Compound	Symmetry	Theory	Result
trigonal Al₂InSb₃	P3m1	DFT-PBEsol	ρ 4.765 g/cc; average distance from each atom to its closest neighbor 2.691 Å; lattice parameter along the a axis 4.444 Å; unit-cell edge length c 10.88 Å; ⟨d⟩ from the Sb site to its 4 NNs 2.722 Å
monoclinic ordered AlP₀.₇₅As₀.₂₅	Pm	PET-MAD-S 1.6+D3(BJ) (machine-learned potential)	bulk modulus K 81 GPa